DFT results

formula & space group & case & theory & median free path (heat carriers) [nm] & median speed (heat carriers) [km/s] & median lifetime (heat carriers) [ps] \\
\hline
Ca₂Ag₃RuO₆ & C2/m & at 600 K & DFT (r2SCAN) & 5.5 & 2.7 & 2.0 \\
LaTiAsO₂ & Cmcm & at 600 K & DFT (r2SCAN) & 12 & 3.0 & 3.7 \\
Sr5Sb3F & I4/mcm & at 300 K & r²SCAN+rVV10 & 8.7 & 1.7 & 5.1 \\
betaII-Li₂MnSiO₄ & - & at 600 K & r²SCAN+U & 24 & 3.3 & 6.4 \\